hexagonal CeMgTl (space group P-62m, no. 189) by r²SCAN => 5d orbital population per Ce atom (occupied states) 2.1, Ce 5d-band center vs. EF (occupied states) -1.76 eV, 4f orbital population per Ce atom (occupied states) 1.2, Ce 4f-band center vs. EF (occupied states) -0.49 eV, 6s orbital population per Tl atom (occupied states) 1.4, Tl 6s-band center vs. EF (occupied states) -6.99 eV
trigonal Cs3Sb2Br3Cl6 (space group P-3m1, no. 164) by r2SCAN+rVV10 => distance to the convex hull 13 meV atom⁻¹, cohesive energy per atom 3.03 eV/atom, D_calc 3.78 g/cc, energy of formation including the spin-orbit interaction -1.574 eV/atom
orthorhombic Ba2Sb2O7 (space group Imma, no. 74), 121Sb Mössbauer spectrum by r²SCAN => ⟨δ⟩ relative to InSb 7.70 mm/s
orthorhombic Mg2AuGa3 (space group Pmm2, no. 25) by r²SCAN => closest Ga–Ga contact distance 2.48 Å, closest Au–Ga contact distance 2.54 Å, closest Mg–Au contact distance 2.89 Å, closest Mg–Ga contact distance 2.93 Å